Relaxed structures from a DFT study of Ni on Ga's site at the threading edge (a-type) dislocation in GaN (P63mc)

They can include metastable forms and reference structures, such as a clean host or a free molecule. Learned potentials proposed many of the starting structures, and made any amorphous part.

The defect in the dipole's cell (Ga339N340Ni, charge +1, net moment 2 μB), relaxed in r2SCAN:
680
Lattice="27.1075 0 -0.0001 1.6682 27.6389 -0.0003 0 0 10.3674" pbc="T T T"
Ga 19.478 0.198 0.001
Ga 22.836 0.232 0
Ga 16.114 0.29 0.001
Ga 26.235 0.378 0
Ga 12.713 0.486 0.001
Ga 2.537 0.551 -0.001
Ga 5.939 0.693 -0.001
Ga 9.31 0.669 0
Ga 21.16 13.885 0
Ga 19.668 16.668 0.007
Ga 25.577 16.993 0.001
Ga 1.463 17.225 -0.001
Ga 13.758 17.239 -0.001
Ga 18.468 19.762 0.011
Ga 26.869 19.94 0.003
Ga 15.453 19.967 0.002
Ga 2.87 20.085 -0.001
Ga 12.349 20.105 0
Ga 24.714 22.534 0.013
Ga 17.557 22.576 0.015
Ga 28.109 22.72 0.002
Ga 14.189 22.769 0.003
Ga 4.325 22.85 -0.001
Ga 10.891 22.88 -0.001
Ga 19.429 25.142 0.009
Ga 22.841 25.112 0.008
Ga 26.275 25.281 0.004
Ga 16.003 25.351 0.005
Ga 2.572 25.456 0.001
Ga 12.619 25.535 0.001
Ga 5.942 25.587 -0.001
Ga 9.278 25.618 0
Ga 21.191 19.198 0.131
Ga 21.11 22.34 0.055
N 18.025 8.427 1.945
N 21.158 8.379 1.945
N 24.297 8.427 1.944
N 14.931 8.567 1.944
N 27.404 8.57 1.942
N 3.318 8.797 1.933
N 11.914 8.783 1.935
N 6.135 9.195 1.883
N 9.097 9.18 1.886
N 19.627 11.174 1.937
N 22.695 11.169 1.936
N 16.589 11.311 1.938
N 25.741 11.301 1.937
N 1.626 11.535 1.935
N 13.6 11.536 1.937
N 4.561 11.831 1.919
N 10.669 11.823 1.92
N 7.619 11.946 1.914
N 21.161 13.915 1.928
N 18.149 14.037 1.932
N 24.18 14.015 1.93
N 15.181 14.294 1.938
N 27.149 14.28 1.937
N 3.02 14.525 1.932
N 12.206 14.528 1.933
N 6.072 14.662 1.929
N 9.16 14.663 1.93
N 19.682 16.718 1.922
N 22.65 16.689 1.9
N 16.762 17.047 1.94
N 25.568 17.018 1.939
N 1.454 17.245 1.939
N 13.767 17.26 1.94
N 4.513 17.386 1.938
N 7.615 17.436 1.938
N 10.714 17.394 1.939
N 21.185 19.478 1.924
N 18.435 19.784 1.94
N 23.903 19.753 1.921
N 26.889 19.949 1.941
N 15.435 19.978 1.943
N 2.877 20.086 1.944
N 12.342 20.109 1.945
N 6.03 20.166 1.945
N 9.196 20.174 1.946
N 19.478 0.171 1.968
N 22.832 0.201 1.967
N 16.121 0.259 1.968
N 26.229 0.34 1.963
N 2.533 0.515 1.964
N 12.72 0.451 1.968
N 9.313 0.645 1.971
N 5.938 0.668 1.97
N 17.837 2.918 1.961
N 21.151 2.888 1.96
N 24.481 2.944 1.96
N 14.496 3.035 1.963
N 0.747 3.08 1.96
N 11.094 3.236 1.968
N 4.165 3.269 1.966
N 7.632 3.445 1.98
N 19.526 5.624 1.954
N 22.786 5.629 1.954
N 16.263 5.699 1.956
N 26.067 5.713 1.955
N 2.285 5.874 1.959
N 12.96 5.852 1.961
N 5.701 6.148 1.97
N 9.557 6.125 1.972
N 21.124 22.317 2.009
N 17.564 22.545 1.976
N 24.711 22.5 1.973
N 14.189 22.748 1.962
N 28.11 22.695 1.96
N 4.324 22.83 1.956
N 7.612 22.891 1.956
N 10.89 22.864 1.958
N 19.437 25.112 1.979
N 22.838 25.083 1.978
N 26.269 25.243 1.967
N 16.012 25.316 1.97
N 2.568 25.421 1.962
N 12.623 25.509 1.965
N 5.939 25.56 1.962
N 9.279 25.595 1.964
Ga 22.628 18.484 2.549
Ga 19.487 2.025 2.591
Ga 16.144 2.112 2.591
Ga 22.825 2.051 2.59
Ga 26.196 2.18 2.591
Ga 12.756 2.3 2.594
Ga 2.493 2.356 2.593
Ga 5.924 2.53 2.596
Ga 9.332 2.508 2.597
Ga 21.156 4.731 2.589
Ga 17.876 4.762 2.589
Ga 24.445 4.785 2.588
Ga 0.661 4.916 2.588
Ga 14.575 4.878 2.589
Ga 4.054 5.108 2.593
Ga 11.2 5.079 2.594
Ga 7.639 5.313 2.632
Ga 16.429 7.537 2.591
Ga 19.576 7.463 2.59
Ga 22.743 7.467 2.589
Ga 25.9 7.549 2.589
Ga 1.903 7.696 2.59
Ga 13.331 7.679 2.591
Ga 4.913 7.91 2.589
Ga 10.32 7.893 2.59
Ga 21.16 10.208 2.589
Ga 18.068 10.259 2.59
Ga 24.256 10.258 2.589
Ga 15.021 10.406 2.589
Ga 27.312 10.407 2.588
Ga 3.199 10.636 2.584
Ga 12.032 10.626 2.585
Ga 6.116 10.984 2.582
Ga 9.116 10.974 2.583
Ga 19.623 12.991 2.588
Ga 22.697 12.984 2.587
Ga 16.59 13.141 2.588
Ga 25.74 13.127 2.587
Ga 1.611 13.376 2.584
Ga 13.616 13.38 2.585
Ga 4.582 13.641 2.586
Ga 10.648 13.636 2.586
Ga 7.617 13.744 2.585
Ga 21.16 15.713 2.579
Ga 24.198 15.825 2.579
Ga 18.129 15.851 2.586
Ga 15.191 16.137 2.587
Ga 27.142 16.118 2.586
Ga 3.025 16.351 2.587
Ga 12.201 16.356 2.588
Ga 6.077 16.48 2.587
Ga 9.154 16.481 2.587
Ga 19.721 18.524 2.565
Ga 16.861 18.89 2.593
Ga 25.468 18.858 2.584
Ga 1.374 19.077 2.59
Ga 13.845 19.095 2.59
Ga 4.476 19.214 2.588
Ga 10.75 19.223 2.588
Ga 7.615 19.263 2.588
Ga 19.209 21.512 2.58
Ga 23.054 21.459 2.568
Ga 26.489 21.75 2.582
Ga 15.799 21.787 2.584
Ga 2.706 21.91 2.586
Ga 12.501 21.936 2.587
Ga 5.984 21.996 2.587
Ga 9.241 22.005 2.587
Ga 21.132 24.192 2.594
Ga 24.597 24.335 2.591
Ga 17.671 24.384 2.593
Ga 28.019 24.524 2.59
Ga 14.27 24.585 2.591
Ga 4.285 24.665 2.589
Ga 7.615 24.729 2.59
Ga 10.929 24.703 2.59
Ga 22.826 26.95 2.592
Ga 19.453 26.98 2.592
Ga 26.23 27.086 2.592
Ga 16.048 27.165 2.593
Ga 2.533 27.258 2.592
Ga 5.93 27.406 2.591
Ga 9.288 27.445 2.592
Ga 12.648 27.358 2.592
Ga 7.612 8.46 2.713
N 21.157 4.745 4.547
N 17.88 4.776 4.548
N 24.442 4.803 4.546
N 0.654 4.938 4.547
N 14.581 4.895 4.55
N 16.437 7.533 4.536
N 19.578 7.465 4.537
N 22.741 7.47 4.536
N 25.891 7.548 4.534
N 1.882 7.687 4.529
N 13.351 7.667 4.531
N 4.876 7.884 4.518
N 10.355 7.865 4.52
N 7.61 8.163 4.505
N 18.064 10.25 4.531
N 21.159 10.203 4.531
N 24.26 10.25 4.53
N 15.015 10.388 4.53
N 27.318 10.392 4.529
N 3.207 10.618 4.524
N 12.024 10.606 4.526
N 6.13 10.943 4.5
N 9.101 10.93 4.502
N 19.617 12.98 4.525
N 22.703 12.975 4.524
N 16.577 13.122 4.527
N 25.754 13.111 4.525
N 1.625 13.357 4.527
N 13.603 13.358 4.529
N 4.596 13.619 4.519
N 10.633 13.613 4.52
N 7.616 13.724 4.515
N 21.159 15.695 4.509
N 18.117 15.83 4.519
N 24.214 15.802 4.513
N 15.187 16.118 4.531
N 27.146 16.101 4.529
N 3.031 16.335 4.529
N 12.195 16.339 4.53
N 6.079 16.469 4.527
N 9.151 16.469 4.527
N 22.659 18.426 4.463
N 19.698 18.475 4.488
N 25.45 18.84 4.532
N 16.883 18.872 4.539
N 1.36 19.066 4.541
N 13.857 19.082 4.54
N 4.47 19.21 4.538
N 10.754 19.216 4.538
N 7.614 19.261 4.537
N 2.697 21.921 4.55
N 5.982 22.007 4.547
N 9.244 22.014 4.547
N 19.488 2.042 4.555
N 16.144 2.133 4.556
N 22.826 2.073 4.554
N 26.196 2.21 4.552
N 12.755 2.328 4.559
N 2.493 2.388 4.557
N 9.329 2.53 4.567
N 5.925 2.553 4.567
N 4.048 5.134 4.557
N 11.205 5.103 4.558
N 7.636 5.325 4.591
N 19.218 21.525 4.57
N 23.052 21.474 4.561
N 15.813 21.795 4.557
N 26.475 21.759 4.556
N 12.51 21.944 4.551
N 21.131 24.194 4.578
N 17.673 24.408 4.564
N 24.594 24.36 4.563
N 14.272 24.607 4.558
N 28.015 24.551 4.555
N 4.284 24.688 4.553
N 7.616 24.748 4.553
N 10.93 24.721 4.554
N 19.452 26.996 4.564
N 22.826 26.966 4.563
N 26.23 27.115 4.557
N 16.046 27.192 4.56
N 2.533 27.29 4.555
N 5.933 27.433 4.558
N 12.645 27.383 4.56
N 9.288 27.468 4.559
Ga 19.478 0.197 5.185
Ga 22.836 0.232 5.184
Ga 16.115 0.29 5.185
Ga 26.234 0.377 5.183
Ga 12.713 0.486 5.184
Ga 2.537 0.551 5.183
Ga 5.939 0.693 5.183
Ga 9.31 0.669 5.183
Ga 17.837 2.94 5.181
Ga 21.153 2.91 5.181
Ga 24.483 2.971 5.18
Ga 0.748 3.112 5.179
Ga 14.493 3.062 5.18
Ga 4.167 3.305 5.179
Ga 11.09 3.269 5.18
Ga 7.631 3.458 5.182
Ga 19.528 5.633 5.178
Ga 22.786 5.639 5.177
Ga 16.266 5.707 5.176
Ga 26.064 5.725 5.175
Ga 2.279 5.886 5.17
Ga 12.966 5.861 5.171
Ga 9.554 6.15 5.168
Ga 5.703 6.177 5.167
Ga 18.025 8.418 5.18
Ga 21.159 8.372 5.179
Ga 24.298 8.419 5.179
Ga 14.933 8.55 5.18
Ga 27.401 8.555 5.178
Ga 3.311 8.774 5.176
Ga 11.921 8.758 5.178
Ga 6.166 9.139 5.154
Ga 9.064 9.122 5.156
Ga 19.622 11.156 5.181
Ga 22.699 11.151 5.18
Ga 16.576 11.288 5.18
Ga 25.752 11.28 5.179
Ga 1.639 11.511 5.176
Ga 13.588 11.51 5.177
Ga 4.582 11.801 5.171
Ga 10.648 11.793 5.172
Ga 7.618 11.92 5.169
Ga 21.161 13.888 5.178
Ga 18.131 14.008 5.181
Ga 24.196 13.987 5.179
Ga 15.162 14.267 5.178
Ga 27.168 14.253 5.177
Ga 3.04 14.502 5.178
Ga 12.187 14.504 5.178
Ga 6.08 14.646 5.177
Ga 9.152 14.646 5.177
Ga 22.663 16.643 5.171
Ga 19.669 16.669 5.179
Ga 16.75 17.021 5.181
Ga 25.578 16.992 5.175
Ga 1.464 17.224 5.182
Ga 13.758 17.239 5.183
Ga 4.519 17.375 5.181
Ga 7.615 17.428 5.18
Ga 10.708 17.381 5.182
Ga 23.861 19.731 5.155
Ga 18.472 19.763 5.18
Ga 26.868 19.941 5.184
Ga 15.452 19.968 5.186
Ga 2.87 20.086 5.184
Ga 12.348 20.105 5.184
Ga 6.029 20.168 5.182
Ga 9.198 20.175 5.182
Ga 21.105 22.336 5.22
Ga 24.712 22.528 5.186
Ga 17.558 22.574 5.189
Ga 28.108 22.719 5.183
Ga 14.19 22.768 5.184
Ga 4.324 22.85 5.182
Ga 7.613 22.907 5.182
Ga 10.891 22.88 5.183
Ga 19.429 25.142 5.191
Ga 22.841 25.111 5.191
Ga 26.274 25.279 5.186
Ga 16.004 25.351 5.187
Ga 2.572 25.455 5.184
Ga 12.619 25.535 5.184
Ga 5.942 25.587 5.183
Ga 9.278 25.618 5.183
Ga 21.198 19.202 5.253
N 26.228 0.337 7.147
N 2.532 0.513 7.148
N 17.838 2.917 7.145
N 21.151 2.887 7.144
N 24.48 2.943 7.143
N 14.496 3.034 7.147
N 0.746 3.079 7.144
N 4.165 3.269 7.15
N 19.526 5.624 7.138
N 22.786 5.628 7.137
N 16.263 5.698 7.14
N 26.067 5.713 7.138
N 2.284 5.874 7.143
N 12.961 5.852 7.144
N 18.025 8.427 7.128
N 21.159 8.378 7.128
N 24.297 8.427 7.127
N 14.931 8.567 7.127
N 27.403 8.572 7.126
N 3.318 8.797 7.116
N 11.915 8.783 7.119
N 6.135 9.196 7.067
N 9.097 9.181 7.07
N 19.628 11.174 7.12
N 22.695 11.169 7.12
N 16.589 11.312 7.122
N 25.738 11.305 7.121
N 1.625 11.536 7.119
N 13.601 11.537 7.12
N 4.56 11.832 7.103
N 10.67 11.824 7.104
N 7.618 11.946 7.098
N 21.162 13.913 7.108
N 18.152 14.038 7.115
N 24.172 14.023 7.113
N 15.185 14.297 7.122
N 27.145 14.281 7.12
N 3.018 14.527 7.116
N 12.207 14.53 7.117
N 6.071 14.663 7.113
N 9.161 14.664 7.114
N 19.692 16.715 7.099
N 22.633 16.704 7.096
N 16.774 17.049 7.123
N 25.555 17.012 7.116
N 1.444 17.245 7.123
N 13.774 17.261 7.124
N 4.509 17.386 7.122
N 7.614 17.436 7.122
N 10.717 17.394 7.123
N 21.277 19.432 7.093
N 18.535 19.772 7.121
N 23.8 19.755 7.122
N 26.827 19.937 7.128
N 15.473 19.975 7.129
N 2.856 20.083 7.129
N 12.356 20.107 7.131
N 6.024 20.164 7.13
N 9.198 20.173 7.13
N 14.192 22.745 7.145
N 28.102 22.686 7.143
N 4.321 22.827 7.14
N 7.611 22.889 7.14
N 10.892 22.862 7.141
N 2.565 25.418 7.146
N 12.624 25.507 7.149
N 5.938 25.559 7.146
N 9.279 25.594 7.148
N 19.478 0.168 7.152
N 22.831 0.197 7.15
N 16.122 0.257 7.152
N 12.72 0.45 7.151
N 9.314 0.644 7.154
N 5.938 0.667 7.153
N 11.094 3.236 7.151
N 7.632 3.445 7.164
N 5.701 6.148 7.154
N 9.557 6.125 7.155
N 21.121 22.296 7.187
N 17.565 22.538 7.156
N 24.7 22.482 7.152
N 19.438 25.106 7.162
N 22.835 25.075 7.162
N 26.265 25.236 7.15
N 16.013 25.314 7.153
Ni 22.628 18.471 7.738
Ga 19.487 2.023 7.775
Ga 22.825 2.049 7.774
Ga 16.145 2.111 7.775
Ga 26.195 2.178 7.775
Ga 12.757 2.299 7.777
Ga 2.493 2.355 7.777
Ga 5.924 2.529 7.78
Ga 9.332 2.507 7.781
Ga 21.156 4.73 7.773
Ga 17.876 4.761 7.773
Ga 24.445 4.784 7.772
Ga 0.66 4.915 7.772
Ga 14.575 4.878 7.773
Ga 4.054 5.108 7.777
Ga 11.2 5.079 7.778
Ga 7.639 5.313 7.816
Ga 16.429 7.537 7.774
Ga 19.576 7.462 7.774
Ga 22.743 7.466 7.773
Ga 25.9 7.548 7.773
Ga 1.902 7.697 7.773
Ga 13.331 7.679 7.775
Ga 4.913 7.91 7.772
Ga 10.32 7.893 7.774
Ga 21.16 10.207 7.773
Ga 18.068 10.259 7.774
Ga 24.256 10.258 7.773
Ga 15.021 10.407 7.773
Ga 27.311 10.409 7.772
Ga 3.198 10.636 7.767
Ga 12.032 10.627 7.768
Ga 6.115 10.985 7.766
Ga 9.116 10.974 7.767
Ga 19.622 12.988 7.773
Ga 22.696 12.982 7.772
Ga 16.592 13.141 7.772
Ga 25.736 13.131 7.771
Ga 1.609 13.377 7.768
Ga 13.618 13.382 7.769
Ga 4.581 13.642 7.769
Ga 10.648 13.637 7.77
Ga 7.616 13.745 7.769
Ga 21.153 15.702 7.774
Ga 18.133 15.849 7.771
Ga 24.192 15.83 7.774
Ga 15.197 16.14 7.772
Ga 27.136 16.118 7.771
Ga 3.02 16.353 7.772
Ga 12.205 16.358 7.772
Ga 6.075 16.481 7.771
Ga 9.155 16.482 7.771
Ga 19.775 18.485 7.788
Ga 25.418 18.828 7.786
Ga 16.903 18.887 7.774
Ga 1.346 19.074 7.773
Ga 13.865 19.095 7.773
Ga 4.465 19.214 7.771
Ga 10.756 19.223 7.772
Ga 7.613 19.263 7.771
Ga 19.197 21.535 7.784
Ga 23.025 21.501 7.782
Ga 26.482 21.749 7.773
Ga 15.799 21.789 7.773
Ga 2.703 21.908 7.771
Ga 12.502 21.935 7.772
Ga 5.983 21.995 7.771
Ga 9.241 22.005 7.771
Ga 21.129 24.189 7.779
Ga 24.596 24.33 7.775
Ga 17.67 24.384 7.777
Ga 28.017 24.519 7.774
Ga 14.27 24.584 7.775
Ga 4.284 24.663 7.773
Ga 7.615 24.728 7.773
Ga 10.929 24.702 7.774
Ga 22.826 26.946 7.776
Ga 19.454 26.977 7.777
Ga 26.228 27.082 7.775
Ga 16.049 27.164 7.777
Ga 2.532 27.256 7.775
Ga 5.93 27.405 7.775
Ga 9.288 27.444 7.776
Ga 12.648 27.357 7.776
Ga 7.611 8.461 7.897
N 22.647 18.442 9.632
N 19.488 2.042 9.739
N 16.144 2.133 9.739
N 22.826 2.073 9.737
N 26.196 2.21 9.736
N 12.755 2.328 9.742
N 2.493 2.388 9.74
N 21.157 4.745 9.73
N 17.88 4.776 9.731
N 24.442 4.803 9.729
N 0.654 4.938 9.731
N 14.581 4.895 9.733
N 4.048 5.134 9.74
N 11.205 5.103 9.742
N 16.437 7.533 9.719
N 19.578 7.465 9.721
N 22.741 7.47 9.72
N 25.891 7.548 9.717
N 1.882 7.687 9.712
N 13.35 7.667 9.715
N 4.876 7.884 9.701
N 10.355 7.865 9.704
N 7.61 8.163 9.689
N 18.063 10.25 9.715
N 21.159 10.203 9.715
N 24.26 10.25 9.714
N 15.015 10.388 9.714
N 27.318 10.392 9.712
N 3.206 10.618 9.707
N 12.024 10.606 9.709
N 6.13 10.943 9.684
N 9.101 10.93 9.686
N 19.616 12.979 9.708
N 22.702 12.974 9.707
N 16.577 13.122 9.71
N 25.753 13.111 9.708
N 1.624 13.357 9.711
N 13.603 13.359 9.712
N 4.596 13.619 9.702
N 10.633 13.613 9.703
N 7.616 13.725 9.698
N 21.155 15.691 9.695
N 18.118 15.83 9.702
N 24.213 15.803 9.698
N 15.188 16.118 9.715
N 27.143 16.102 9.713
N 3.03 16.336 9.713
N 12.195 16.339 9.713
N 6.079 16.469 9.711
N 9.151 16.469 9.711
N 19.705 18.473 9.681
N 25.446 18.837 9.714
N 16.886 18.871 9.713
N 1.358 19.066 9.718
N 13.859 19.082 9.721
N 4.47 19.209 9.72
N 10.755 19.216 9.721
N 7.614 19.26 9.72
N 15.812 21.795 9.743
N 26.475 21.759 9.742
N 2.697 21.921 9.734
N 12.51 21.944 9.735
N 5.982 22.007 9.731
N 9.244 22.014 9.731
N 17.671 24.409 9.747
N 24.596 24.362 9.743
N 14.271 24.607 9.741
N 28.016 24.551 9.738
N 4.284 24.688 9.736
N 7.616 24.748 9.736
N 10.93 24.721 9.738
N 19.452 26.996 9.747
N 22.826 26.966 9.746
N 26.23 27.116 9.74
N 16.046 27.193 9.743
N 2.533 27.291 9.739
N 5.933 27.433 9.741
N 12.645 27.383 9.743
N 9.288 27.468 9.742
N 9.329 2.53 9.751
N 5.925 2.553 9.75
N 7.636 5.325 9.775
N 19.212 21.529 9.762
N 23.052 21.49 9.757
N 21.13 24.193 9.758
Ga 6.166 9.139 10.338
Ga 9.064 9.122 10.34
Ga 22.66 16.646 10.349
Ga 17.837 2.94 10.365
Ga 21.153 2.91 10.364
Ga 24.483 2.971 10.363
Ga 0.748 3.112 10.363
Ga 14.493 3.062 10.364
Ga 4.167 3.305 10.363
Ga 11.09 3.269 10.364
Ga 7.631 3.458 10.365
Ga 19.528 5.633 10.362
Ga 22.786 5.639 10.361
Ga 16.266 5.707 10.36
Ga 26.064 5.725 10.358
Ga 2.279 5.886 10.353
Ga 12.966 5.861 10.355
Ga 9.554 6.15 10.351
Ga 5.703 6.177 10.351
Ga 18.025 8.417 10.364
Ga 21.159 8.372 10.363
Ga 24.298 8.419 10.363
Ga 14.933 8.55 10.363
Ga 27.401 8.556 10.362
Ga 3.311 8.774 10.36
Ga 11.921 8.759 10.361
Ga 19.622 11.155 10.365
Ga 22.699 11.151 10.365
Ga 16.576 11.288 10.364
Ga 25.752 11.28 10.363
Ga 1.639 11.511 10.359
Ga 13.588 11.51 10.36
Ga 4.582 11.801 10.355
Ga 10.648 11.793 10.356
Ga 7.618 11.92 10.353
Ga 18.131 14.008 10.366
Ga 24.195 13.987 10.366
Ga 15.163 14.267 10.362
Ga 27.168 14.254 10.361
Ga 3.039 14.502 10.361
Ga 12.187 14.504 10.362
Ga 6.08 14.646 10.36
Ga 9.152 14.646 10.36
Ga 16.75 17.022 10.366
Ga 4.519 17.375 10.365
Ga 7.615 17.428 10.364
Ga 10.708 17.381 10.365
Ga 23.864 19.738 10.36
Ga 6.029 20.168 10.365
Ga 9.198 20.175 10.365
Ga 7.613 22.907 10.366
